Calculated properties

| compound | space group | system | theory | remark | result |
|---|---|---|---|---|---|
| beta-gallium oxide | C2/m, No. 12 | carbon–titanium defect pair (C_{O}–Ti_{Ga}), charge -1, on the O site with 4 Ga at 1.87 to 2.07 Å and the Ga site with 6 O at 1.94 to 2.07 Å | r2SCAN meta-GGA | such values missed their lab check | initial-state O 1s core-level binding-energy shift relative to the perfect crystal (single atom 2.2 Å from the defect center, lower value of the 2 inequivalent sites at that distance) -0.77 eV; initial-state chemical shift of the oxygen 1s binding energy, referenced to the perfect lattice, for the atom with the higher value of 2 distinct kinds lying 2.2 Å from the centre of the defect -0.28 eV; defect-induced change in the 1s binding energy of one oxygen atom 2.3 Å from the center of the defect (initial-state model, relative to the perfect crystal) -0.21 eV; defect-induced change in the 1s binding energy of one oxygen atom 2.5 Å from the center of the defect (initial-state model, relative to the perfect crystal) -0.49 eV; initial-state O 1s core-level shift (CLS, binding-energy scale) from the perfect lattice for one atom in the shell 3.1 Å from the defect center, ranked 3rd of the shell's 3 site classes by decreasing value -0.80 eV; initial-state O 1s core-level shift (ΔBE) from pristine bulk for one atom in the shell 3.1 Å from the defect center, ranked 2nd of the shell's 3 site classes by decreasing value -0.67 eV |
| reaction Co(Me-amd)2* → Co(CH3NC(CH3)NCH2)(Me-amd)* + H* on Co/Si-terminated CoSi(100) precovered with 14.1 Si per nm² | - | 1.56 nm² cell, Me-amd: N,N'-dimethylacetamidinate | optB88-vdW//rev-vdW-DF2 | the same calculation in rev-vdW-DF2 missed its lab check on clean surfaces' barriers; the surface itself rearranges | forward activation barrier from the adsorbed reactant 1.39 eV; energy of the activated complex relative to the reactant in the gas phase -2.80 eV |